{"formula": "NdAlO3", "sg": "R-3c", "case": "at 600 K", "xc": "DFT-r2SCAN", "lattice thermal conductivity along the a axis within a single 100 nm grain [W/mK]": 3.6, "intragrain lattice thermal conductivity along b for a grain size of 100 nm [W/mK]": 3.6, "lattice thermal conductivity along the c axis within a single 100 nm grain [W/mK]": 4.9}
{"formula": "Sr3CuIrO6", "sg": "C2/c", "case": "temp. 300 K", "xc": "DFT-r2SCAN", "lattice thermal conductivity along the a axis within a single 100 nm grain [W/mK]": 3.7, "intragrain lattice thermal conductivity along b for a grain size of 100 nm [W/mK]": 2.6, "lattice thermal conductivity along the c axis within a single 100 nm grain [W/mK]": 3.8}
{"formula": "Ba8Zr3Sb4O24", "sg": "I4/mmm", "case": "temp. 600 K", "xc": "DFT-r2SCAN", "lattice thermal conductivity along the a axis within a single 100 nm grain [W/mK]": 2.0, "intragrain lattice thermal conductivity along b for a grain size of 100 nm [W/mK]": 2.0, "lattice thermal conductivity along the c axis within a single 100 nm grain [W/mK]": 1.7}
{"formula": "PdPtTeO6", "sg": "P-31c", "case": "temp. 600 K", "xc": "DFT-r2SCAN", "lattice thermal conductivity along the a axis within a single 100 nm grain [W/mK]": 6.0, "intragrain lattice thermal conductivity along b for a grain size of 100 nm [W/mK]": 6.0, "lattice thermal conductivity along the c axis within a single 100 nm grain [W/mK]": 3.0}
{"formula": "PrY3S6", "sg": "P2_1/m", "case": "temp. 300 K", "xc": "DFT-r2SCAN", "lattice thermal conductivity along the a axis within a single 100 nm grain [W/mK]": 1.6, "intragrain lattice thermal conductivity along b for a grain size of 100 nm [W/mK]": 3.5, "lattice thermal conductivity along the c axis within a single 100 nm grain [W/mK]": 2.1}
{"formula": "Fe6Ge5", "sg": "C2/m", "case": "temp. 300 K", "xc": "DFT-r2SCAN", "remark": "metallic, and in good metals electrons carry most of the heat; the lattice part leaves out scattering by electrons, so may be too high", "lattice thermal conductivity along the a axis within a single 100 nm grain [W/mK]": 2.7, "intragrain lattice thermal conductivity along b for a grain size of 100 nm [W/mK]": 2.4, "lattice thermal conductivity along the c axis within a single 100 nm grain [W/mK]": 1.9}
{"formula": "SrRuOsO6", "sg": "P312", "case": "at 600 K", "xc": "DFT-r2SCAN", "lattice thermal conductivity along the a axis within a single 100 nm grain [W/mK]": 2.7, "intragrain lattice thermal conductivity along b for a grain size of 100 nm [W/mK]": 2.7, "lattice thermal conductivity along the c axis within a single 100 nm grain [W/mK]": 1.2}
{"formula": "WTeSe", "sg": "P-6m2", "case": "at 300 K", "xc": "r²SCAN+rVV10", "lattice thermal conductivity along the a axis within a single 100 nm grain [W/mK]": 16, "intragrain lattice thermal conductivity along b for a grain size of 100 nm [W/mK]": 16, "lattice thermal conductivity along the c axis within a single 100 nm grain [W/mK]": 0.41}
{"formula": "CdBeTe2", "sg": "Cm", "case": "temp. 300 K", "xc": "r²SCAN+rVV10", "lattice thermal conductivity along the a axis within a single 100 nm grain [W/mK]": 1.9, "intragrain lattice thermal conductivity along b for a grain size of 100 nm [W/mK]": 4.0, "lattice thermal conductivity along the c axis within a single 100 nm grain [W/mK]": 2.9}
{"formula": "Mn3PS8", "sg": "R-3m", "case": "temp. 600 K", "xc": "r²SCAN+rVV10", "lattice thermal conductivity along the a axis within a single 100 nm grain [W/mK]": 14, "intragrain lattice thermal conductivity along b for a grain size of 100 nm [W/mK]": 14, "lattice thermal conductivity along the c axis within a single 100 nm grain [W/mK]": 0.83}
{"formula": "Ca2Ge7O16", "sg": "P-4b2", "case": "temp. 300 K", "xc": "DFT-r2SCAN", "lattice thermal conductivity along the a axis within a single 100 nm grain [W/mK]": 1.6, "intragrain lattice thermal conductivity along b for a grain size of 100 nm [W/mK]": 1.6, "lattice thermal conductivity along the c axis within a single 100 nm grain [W/mK]": 3.7}
{"formula": "SrPdVO5", "sg": "P-1", "case": "at 300 K", "xc": "DFT-r2SCAN", "lattice thermal conductivity along the a axis within a single 100 nm grain [W/mK]": 2.6, "intragrain lattice thermal conductivity along b for a grain size of 100 nm [W/mK]": 2.7, "lattice thermal conductivity along the c axis within a single 100 nm grain [W/mK]": 4.2}
{"formula": "MnP2O6", "sg": "C2/c", "case": "temp. 300 K", "xc": "r²SCAN+U", "lattice thermal conductivity along the a axis within a single 100 nm grain [W/mK]": 2.1, "intragrain lattice thermal conductivity along b for a grain size of 100 nm [W/mK]": 2.0, "lattice thermal conductivity along the c axis within a single 100 nm grain [W/mK]": 6.7}
{"formula": "Au3ScO6", "sg": "P-1", "case": "temp. 600 K", "xc": "DFT-r2SCAN", "lattice thermal conductivity along the a axis within a single 100 nm grain [W/mK]": 3.0, "intragrain lattice thermal conductivity along b for a grain size of 100 nm [W/mK]": 4.3, "lattice thermal conductivity along the c axis within a single 100 nm grain [W/mK]": 3.7}
{"formula": "Mn3WO6", "sg": "R3", "case": "temp. 300 K", "xc": "r²SCAN+U", "lattice thermal conductivity along the a axis within a single 100 nm grain [W/mK]": 2.6, "intragrain lattice thermal conductivity along b for a grain size of 100 nm [W/mK]": 2.6, "lattice thermal conductivity along the c axis within a single 100 nm grain [W/mK]": 2.3}
{"formula": "NdBO3", "sg": "Pnma", "case": "temp. 600 K", "xc": "DFT-r2SCAN", "lattice thermal conductivity along the a axis within a single 100 nm grain [W/mK]": 1.8, "intragrain lattice thermal conductivity along b for a grain size of 100 nm [W/mK]": 2.0, "lattice thermal conductivity along the c axis within a single 100 nm grain [W/mK]": 1.9}